When Lu6IrO12 in R-3 is calculated with r²SCAN, the G is 74 GPa and the Young's modulus is 193 GPa.
We ran r²SCAN on Ca₂BAsN₄ in I4̄, No. 82 and found that its G is 90 GPa and its Young's modulus is 226 GPa.
When Ag₂Cd₂GaAlTe₃Se₃ in P1, No. 1 is calculated with r²SCAN, the G is 16 GPa and the Young's modulus is 44 GPa.
We ran r²SCAN on Ta₄ReRu intermetallic in Cmmm, No. 65 and found that its G is 122 GPa and its Young's modulus is 317 GPa.